DFT results

Formula	Space group	Case	Theory	Result
tetragonal Nb5Ta3	No. 123	neutral niobium vacancy defect (Vac_Nb) (site 2 of 3), simulation box of 32 atoms	HSE06	near-Fermi-level density of states (DOS, window half-width ≈ 0.4 eV) 1.115 states/eV per atom
chalcopyrite InAgTe2	-	antimony dopant on a silver site (Sb_Ag), 1 out of 8	HSE06	energy of substitution 3.2 eV